KBeAs (P6_3/mmc, No. 194) (wavelength: 630, thickness: 600, diameter: 10, bias: 0.5, gap: HSE06, bands: semilocal) was studied in HSE06, with r2SCAN's spin-orbit correction, where its calculated band gap in the photodiode equals 1.63 eV.
Within HSE06, with r2SCAN's spin-orbit correction, InCl2F (Immm) (wavelength: 193, thickness: 2000, diameter: 80, bias: 5, gap: HSE06, bands: semilocal) is found to have a calculated band gap in the photodiode of 4.76 eV.
La3Ga5O12 (lanthanum gallium garnet) (Pm, No. 6) was studied in HSE06, with r2SCAN's spin-orbit correction, where its calculated band gap in the photodiode equals 4.49 eV.
CoAuO2 (P6_3/mmc, No. 194) was studied in HSE06, with r2SCAN's spin-orbit correction, where its calculated band gap in the photodiode equals 1.29 eV.
MgSn2O5 (C2/c, No. 15) was studied in HSE06, with r2SCAN's spin-orbit correction, where its calculated band gap in the photodiode equals 3.91 eV.
Sr3Ca6Sn2GeS12 (P3m1, No. 156) (wavelength: 580, thickness: 500, diameter: 5, bias: 0, gap: HSE06, bands: semilocal) was studied in HSE06, with r2SCAN's spin-orbit correction, where its calculated band gap in the photodiode equals 1.32 eV.
Within HSE06, with r2SCAN's spin-orbit correction, HgZnAsI (Pna21) (wavelength: 355, thickness: 2000, diameter: 80, bias: 5, gap: HSE06, bands: semilocal) is found to have a calculated band gap in the photodiode of 2.65 eV.
Within HSE06, with r2SCAN's spin-orbit correction, PbSb2O6-type calcium metaantimonate (wavelength: 193, thickness: 2000, diameter: 80, bias: 5, gap: HSE06, bands: semilocal) is found to have a calculated band gap in the photodiode of 4.79 eV.
orange HgI2 (P42/nmc) was studied in HSE06, with r2SCAN's spin-orbit correction, where its calculated band gap in the photodiode equals 1.91 eV.
Within HSE06, with r2SCAN's spin-orbit correction, CsRbSn2O3 (R-3m, No. 166) (wavelength: 580, thickness: 600, diameter: 10, bias: 0.5, gap: HSE06, bands: semilocal) is found to have a calculated band gap in the photodiode of 1.61 eV.
Within G0W0 from r2SCAN, without spin-orbit coupling, SrNdGaGeO6 (P-1, No. 2) (wavelength: 248, thickness: 2000, diameter: 50, bias: 3, gap: G0W0, bands: semilocal) (remark: 4f levels left out) is found to have a calculated band gap in the photodiode of 4.86 eV.
Within HSE06, with r2SCAN's spin-orbit correction, In2Al3BiSb4 (R3m, No. 160) (wavelength: 980, thickness: 1000, diameter: 20, bias: 1, gap: HSE06, bands: hse06) is found to have a calculated band gap in the photodiode of 0.73 eV.
Within HSE06, with r2SCAN's spin-orbit correction, InTeSe (P21/c) is found to have a calculated band gap in the photodiode of 1.33 eV.
Ba15SrBi8Al8O48 (F-43m, No. 216) (wavelength: 580, thickness: 500, diameter: 5, bias: 0, gap: HSE06, bands: semilocal) was studied in HSE06, with r2SCAN's spin-orbit correction, where its calculated band gap in the photodiode equals 1.27 eV.
Within HSE06, with r2SCAN's spin-orbit correction, HfSnO4 (Pmmm, No. 47) is found to have a calculated band gap in the photodiode of 3.80 eV.
Li2Ag4PbBr8 (P-3m1, No. 164) (wavelength: 266, thickness: 1200, diameter: 40, bias: 3, gap: HSE06, bands: semilocal) was studied in HSE06, with r2SCAN's spin-orbit correction, where its calculated band gap in the photodiode equals 2.98 eV.
HgZn2S3 (Imm2) (wavelength: 405, thickness: 500, diameter: 20, bias: 1.2, gap: HSE06, bands: semilocal) was studied in HSE06, with r2SCAN's spin-orbit correction, where its calculated band gap in the photodiode equals 2.00 eV.
BiSbSe3 (Pnma, No. 62) was studied in HSE06, with r2SCAN's spin-orbit correction, where its calculated band gap in the photodiode equals 0.90 eV.
Within HSE06, with r2SCAN's spin-orbit correction, ZrSnO4 (I41md) (wavelength: 193, thickness: 1200, diameter: 40, bias: 3, gap: HSE06, bands: semilocal) is found to have a calculated band gap in the photodiode of 4.05 eV.
Bi2SnS4 (P6_3mc, No. 186) (wavelength: 940, thickness: 800, diameter: 10, bias: 2.8, gap: HSE06, bands: hse06) was studied in HSE06, with r2SCAN's spin-orbit correction, where its calculated band gap in the photodiode equals 0.64 eV.
Within HSE06, with r2SCAN's spin-orbit correction, CdSn2O5 (Cmcm) (wavelength: 355, thickness: 2000, diameter: 50, bias: 3, gap: HSE06, bands: semilocal) is found to have a calculated band gap in the photodiode of 2.14 eV.
InSbSe (P2/m, No. 10) (wavelength: 980, thickness: 1000, diameter: 20, bias: 1, gap: HSE06, bands: hse06) was studied in HSE06, with r2SCAN's spin-orbit correction, where its calculated band gap in the photodiode equals 0.43 eV.
Within HSE06, with r2SCAN's spin-orbit correction, Hg2CdZnBr8 (R3m, No. 160) (wavelength: 355, thickness: 2000, diameter: 50, bias: 3, gap: HSE06, bands: semilocal) is found to have a calculated band gap in the photodiode of 2.82 eV.
Within G0W0 from r2SCAN, with r2SCAN's spin-orbit correction, Se8S (C2, No. 5) (wavelength: 580, thickness: 500, diameter: 5, bias: 0, gap: G0W0, bands: semilocal) is found to have a calculated band gap in the photodiode of 1.77 eV.
Within HSE06, without spin-orbit coupling, orthorhombic neodymium gallate (wavelength: 193, thickness: 2000, diameter: 80, bias: 5, gap: HSE06, bands: semilocal) (remark: 4f levels left out) is found to have a calculated band gap in the photodiode of 5.59 eV.
Ba3CaMg5Bi6 (P31m, No. 157) (wavelength: 980, thickness: 1000, diameter: 20, bias: 1, gap: G0W0, bands: hse06) was studied in G0W0 from r2SCAN, with r2SCAN's spin-orbit correction, where its calculated band gap in the photodiode equals 0.89 eV.
Within HSE06, with r2SCAN's spin-orbit correction, Ca2Ga2O5 (Pbcm, No. 57) is found to have a calculated band gap in the photodiode of 4.03 eV.
Within HSE06, with r2SCAN's spin-orbit correction, OsAs2P2 (P2_1/c, No. 14) (wavelength: 650, thickness: 1000, diameter: 20, bias: 1, gap: HSE06, bands: hse06) is found to have a calculated band gap in the photodiode of 0.77 eV.
Within HSE06, with r2SCAN's spin-orbit correction, LuYGaSbO7 (Imma, No. 74) (wavelength: 248, thickness: 2000, diameter: 50, bias: 3, gap: HSE06, bands: semilocal) is found to have a calculated band gap in the photodiode of 4.37 eV.
Ag6PbBr8 (Fm-3m) (wavelength: 266, thickness: 1200, diameter: 40, bias: 3, gap: HSE06, bands: semilocal) was studied in HSE06, with r2SCAN's spin-orbit correction, where its calculated band gap in the photodiode equals 2.12 eV.
Within HSE06, with r2SCAN's spin-orbit correction, RbZnInAs2 (Pnma, No. 62) (wavelength: 940, thickness: 600, diameter: 5, bias: 1.2, gap: HSE06, bands: hse06) is found to have a calculated band gap in the photodiode of 0.78 eV.
Within HSE06, without spin-orbit coupling, TiSi39C40 (Pmm2, No. 25) (wavelength: 355, thickness: 2000, diameter: 80, bias: 5, gap: HSE06, bands: semilocal) is found to have a calculated band gap in the photodiode of 2.20 eV.